Computed values

crystal  symmetry  case  method  remark  energy of the lowest plasmon for the best-conducting or the mean polarisation [eV]
Fe6RhGe  P4/mmm  -  r²SCAN, for the best-conducting or the mean polarisation  -  15.71
SrErCd4  P6/mmm  wavelength: 633, thickness: 10  r²SCAN, for the best-conducting or the mean polarisation  above a zero of ε1 at 2.66 eV that is too damped to count  10.17
Ti2S  Pnnm  wavelength: 633, thickness: 10  PBEsol, for the best-conducting or the mean polarisation  above a zero of ε1 at 1.20 eV that is too damped to count  20.43
NaWO3  Pm-3m  -  r²SCAN, for the best-conducting or the mean polarisation  -  2.58